PBEsol run on TiAl [Pmma], Zr substituting for Ti (next to 6 Al and 6 Ti), 1 in 16 finished: density of states within about 0.4 eV of the Fermi energy = 0.973 states/eV per atom
LDA run on LuScB₂O₆ [R-3], neutral missing Lu atom, 40-atom simulation cell finished: net magnetic moment of the simulation cell (spin only) = 2.971 μ_B, highest spin moment of any atom = 0.255 μ_B
HISS run on LaAuGe, slab model of the (11-20) surface, around 9 Å in thickness, indices relative to the ordered structure's axes, outermost Au exchanged for Ag finished: density of states within about 0.2 eV of the Fermi energy = 0.442 states/eV per atom
r2SCAN+D3(BJ) run on Cu2SnS3 [Cmc21], (110) surface, 11.4 Å film (remark: doubtful: it includes the strain energy of another functional's geometry) finished: surface formation energy = 0.64 J m-2
r2SCAN+rVV10 run on ordered InSe₀.₇₅S₀.₂₅, neutral missing Se atom (site 3 of 6) in a sheet, 32-atom simulation cell (remark: doubtful) finished: electron affinity = 4.88 eV
PBEsol run on Ba₂CuH₆ [I4/mmm] (remark: doubtful: it relaxed to a cell whose proportions differ from the given one's by over 8%) finished: mean atomic volume = 12.7 Å³/atom
r2SCAN run on Zr₂TaGe₆ [C222], (0 0 1)-oriented surface, slab thickness = 6.9 Å finished: surface formation energy = 1.58 J m-2
MACE-MPA-0 (machine-learned potential) run on MnFeCo₂Ni₄ [P4/mmm], substitutional Pt on the Co site (next to 4 Mn and 8 Ni), 1 in every 8 substituted finished: substitutional energy = -0.73 eV